crystal & space group & theory & calculated E$_g$ [eV] \\
\hline
Be$_4$HfC$_3$ & R$\bar{3}$m, No. 166 & HSE06 & 0.0 \\
Ba6In2O8(O2) & I4/m & an optimally tuned hybrid with spin-orbit coupling & 5.4 \\
KY3H2F8 & F-43m & HSE06 & 6.6 \\
Cr$_7$Rb$_3$O$_{12}$ & C2/m, No. 12 & HSE06 & 3.6 \\